2H-WSe2 (P63/mmc) with a substitutional Cl_Se density of 5.0×10²⁰ cm⁻³ (1.56% of the Se sublattice), bulk layered structure, periodically repeated neutral impurities, r2SCAN+rVV10 lattice of the pure host, spin-orbit coupling not included by TASK on r2SCAN+rVV10 geometries (remark: not checked against measurements; its carriers are neither clearly free nor bound) -> magnetic moment per dopant 0.70 μB, magnetic moment on Cl 0.02 μB, magnetic moment on Cl's neighbors 0.51 μB
amorphous indium gallium oxide with an atomic In:Ga ratio of 2:1, O atom (bonded to 2 In and 1 Ga; 3.80 Å from the defect) at interstitial H (charge -1; as H on metal; nearest metals In at 1.8 Å, In at 2.0 Å, Ga at 2.7 Å, In at 3.5 Å and In at 3.6 Å) by r2SCAN (remark: such values missed their lab check; a learned potential made the glass; usually not the lowest form at this charge; includes a lasting rearrangement of the glass) -> quadrupole coupling C_Q of ¹⁷O 5.22 MHz, field-gradient asymmetry η 0.27
CaNiIn4 (space group Cmcm, orthorhombic), (101) surface orientation, in-plane transport direction orthogonal to [10-1], no grain boundaries, purely diffuse surface scattering by r2SCAN + a Boltzmann size-effect model (remark: not checked against measurements; its bulk resistivity comes from a calculation that missed its lab check) -> square-wire resistivity at 295 K (5 nm wide) 56.2 μΩ cm, square-wire resistivity at 295 K (10 nm wide) 39.5 μΩ cm, square-wire resistivity at 295 K (20 nm wide) 30.5 μΩ cm
reaction Hf(N(CH3)2)4(NH2)* → Hf(N(CH3)2)3(NH2)* + N(CH3)2* on Hf/N-terminated HfN(100) by RPBE//rev-vdW-DF2 (remark: this method puts whole depositions too far uphill) -> reaction energy (each species adsorbed separately) -0.89 eV
anatase-phase TiO2 in which 1 In and 1 P replace Ti atoms in a cell of 16 formula units, lowest-energy config. found, stress = 0, SG Pm, ideal anatase axes a ≤ b by PBEsol on r2SCAN+rVV10 geometries (remark: not checked against measurements) -> mean Born effective charge of Ti along a 6.74 e, mean Born effective charge of Ti along b 5.96 e, mean Born effective charge of Ti along c 5.32 e, mean Born effective charge of In along a 3.18 e, mean Born effective charge of In along b 4.00 e, mean Born effective charge of In along c 4.01 e
amorphous indium gallium oxide with an atomic In:Ga ratio of 1:5, O vacancy holding one H (charge 0; as H on metal; the missing O was bonded to 1 In and 2 Ga; nearest metals Ga at 1.7 Å, In at 1.9 Å, Ga at 2.3 Å, Ga at 3.3 Å and In at 3.4 Å) by HSE06 (remark: not checked against measurements; a learned potential made the glass) -> energy relative to the mean of the two neighbouring charge states (positive if this form is never stable) 0.95 eV
hexagonal La2O3 (space group P-3m1), Zr on La's site next to interstitial H, charge +1, spin 1/2, about C1 symmetry, nucleus: H with 1 O at 1.02 Å, 1 Zr at 2.42 Å and 3 La at 2.69 to 2.91 Å, part of the defect and with the most spin by r2SCAN on HSE06 geometries (remark: this charge is never the stable one) -> isotropic ¹H hyperfine coupling a 22.0 MHz, axial ¹H hyperfine coupling b (A∥ = a + 2b) 28.6 MHz, net spin on the atom (in its Voronoi cell) 0.330 electrons
gas-phase reaction CH2CHNCCH2 → CH2CN + CH2CH by a collision-limit estimate on CCSD(T)//PBE0-D3(BJ) with Lindemann falloff (remark: not checked against measurements) -> log10 of an upper bound on the rate constant in s⁻¹ (300 °C, in 100 Pa of N2) -6.5
O-site C with added H close to the a-Al2O3/a-InGa3Zn2O8 interface, 1.0 Å into the a-InGa3Zn2O8 from interface 1 by TASK (remark: one site in one model; a metastable level in HSE06; the passivant doesn't stay bonded at the defect; includes a wider rearrangement of the stack; the same calculation in HSE06 missed its lab check) -> transition level above valence band of amorphous InGa3Zn2O8 (+1/0) 1.17 eV
cleavage of cyclo[CH(SiH3)CHCHCHCH]* to cyclo[CH(SiH2)CHCHCHCH]* + H* on HfSi(210), Si termination, with axis lengths b < c < a by rev-vdW-DF2 (remark: the saddle has no imaginary mode on a rigid slab) -> Si-H distance in the transition state (breaking bond) 1.84 Å, net Bader charge on the adsorbate in the transition state -1.41 e, zero-point correction to the forward barrier -0.07 eV
adsorbed Co(CH2CHCH2)(CO)3 splitting into adsorbed Co(CH2CHCH2)(CO)2 and adsorbed CO on the Si-terminated (111) facet of CoSi2, precovered with 2.7 N(CH3)2 nm⁻², cell cross-section 1.49 nm^2 by harmonic transition-state theory on RPBE//rev-vdW-DF2 (remark: the path may rise further; any barrier to entering the layer is left out; only an estimate, as no saddle converged; may be too fast, as any rise to the separated fragments isn't counted) -> log10 of the reaction probability per collision from the gas (300 °C, if the layer doesn't block it) -20.3
ordered In0.5Al0.5P (space group P-4m2, tetragonal), Sr_Al by r2SCAN with HSE06 band edges (remark: such peaks were too low in GaN; this method missed its lab check on levels) -> emission peak if radiative (electron capture at charge 0) 1.46 eV
BN (space group F-43m), C on B's site next to interstitial H, charge -2, C1 but nearly Cs symmetry by RPBE at r2SCAN's lattice -> bond length H-C (at the defect) 1.039 Å
polar orthorhombic (Pca21) ZrO2 with Mg on 6.25% of the cation sites and Nb on 12.5% of the cation sites, stress-free, one quasi-random Zr26Nb4Mg2O64 cell, single domain, axis 1 the long one and 3 along the polarization as counted from fluorite by r2SCAN+rVV10 (remark: not checked against measurements) -> piezoelectric constant e33 -1.78 C/m², piezoelectric constant e31 -2.40 C/m², piezoelectric constant e32 -2.14 C/m², piezoelectric constant e15 -0.31 C/m², piezoelectric constant e24 0.79 C/m²
amorphous In-Ga-Zn oxide (In:Ga:Zn = 5:1:6), Zn atom (bonded to 5 O; 3.98 Å from the defect) at an O vacancy holding one H (charge +1; as H on metal; the missing O was bonded to 4 Zn; nearest metals Zn at 1.9 Å, Zn at 1.9 Å, Zn at 1.9 Å, Zn at 2.2 Å and Ga at 3.4 Å) by r2SCAN (remark: such values missed their lab check; a learned potential made the glass) -> quadrupole coupling C_Q of ⁶⁷Zn 18.4 MHz, field-gradient asymmetry η 0.88
Si2N2O (amorphous), reaction Si-O + H2S → Si-SH + H-O of one molecule with one Si-O bond, single typical site: bond length 1.61 Å, Si under attack with 1 O and 3 N neighbors, departing O with 2 Si neighbors and a bond angle of 163° by r2SCAN+rVV10 (remark: a learned potential made the glass; other bonds change too; the highest of 2 saddles; a higher saddle may lie on the way) -> zero-point correction to the transition-state energy (relative to the free gas and the empty glass) 0.17 eV